{"formula": "Ca4PoTe3", "sg": "#221", "xc": "revTPSS", "enthalpy of mixing ΔH_mix from the Fm-3m end members CaPo and CaTe [meV per atom]": 3.960}
{"formula": "MgHf3N4", "sg": "Pm-3m", "xc": "WC", "electronic DOS in a window of about ±0.2 eV centered on the Fermi energy [states/eV per atom]": 0.150}